Simulation summary

We ran optB86b-vdW on Pt2CuGa (#65) and found that its formation energy is -0.4 eV/atom.
We ran rVV10 on GeBiTe3 (#148) and found that its formation energy is -0.1 eV/atom.
When Sc2YN3 (P-3m1) is calculated with PET-OMAD-S (machine-learned potential), the formation energy is -2.0 eV/atom.
We ran DFT-HSE06 on ScNbO4 (Cmc21) and found that its formation energy is -3.1 eV/atom.
When ZrNb3Al2C2 (#156) is calculated with DFT-HSE06 (remark: doubtful: it includes the strain energy of another functional's geometry), the formation energy is -0.7 eV/atom.
When LiBaBi (#187) is calculated with PET-MAD-S 1.6 (machine-learned potential), the formation energy is -1.0 eV/atom.
When Y2Si3 (#43) is calculated with DFT-HSE06 (remark: doubtful: it includes the strain energy of another functional's geometry), the formation energy is -0.7 eV/atom.
When As4SeS3Cl4 (#8) is calculated with rVV10, the formation energy is -0.5 eV/atom.
We ran DFT-PBEsol on Ta4Mo5 (P-3m1) and found that its formation energy is -0.2 eV/atom.
We ran DFT (LDA) on Al7P3As3Sb (#160) (remark: doubtful: it includes the strain energy of another functional's geometry) and found that its formation energy is -0.5 eV/atom.
We ran DFT-PBEsol on Zr3Ru6SnGe2 (#71) and found that its formation energy is -0.6 eV/atom.
When MgHfSe3 (#148) is calculated with DFT-r2SCAN, the formation energy is -1.5 eV/atom.